r²SCAN predicts that orthorhombic Zr2TiCo3Cu6 (Fmmm) has a maximum distance from Ti to its first-shell neighbors of 2.697 Å.
HSEsol gives hexagonal InAl2C (P63/mmc) (at 6 GPa) a calculated band gap E_g of 0.00 eV.
r²SCAN predicts that tetragonal LaCoPtSi2 (P4/nmm) (spins ferromagnetic) has a magnetization M of 0.14 μ_B/atom.
GGA-PBEsol predicts that MgNiN (P4/mmm) has a lowest zone-centre optic mode frequency (negative when imaginary) of 220.1 cm-1.